{"compound": "LaCoNb2O7Br", "space_group": "P4/mmm", "system": "biaxially strained by -1.5% in the (001) plane", "method": "PBEsol", "magnetic moment [μ_B/atom]": 0.25}
{"compound": "TaMo", "space_group": "Pm-3m", "system": "using the MoW cell parameters", "method": "PBEsol+SOC", "electronic density of states near the Fermi level (within about 0.2 eV) [states/eV per atom]": 0.504}
{"compound": "wurtzite-stannite Cu2CdSiS4", "system": "under an applied pressure of 5 GPa", "method": "HSE12", "optical absorption threshold at 10 per micron [eV]": 4.324, "power reflection coefficient at 589 nm [%]": 18.83, "index of refraction at 589 nm": 2.533, "imaginary part of the refractive index at 589 nm": 0.000, "index of refraction at 193 nm": 2.587, "imaginary part of the refractive index at 193 nm": 1.276}
{"compound": "TaV3Pd4", "space_group": "Fmm2", "method": "r2SCAN", "remark": "doubtful: a reported test of magnetic order or of stability may not show what is said of it", "lattice parameter a [Å]": 6.105, "b lattice parameter [Å]": 6.447}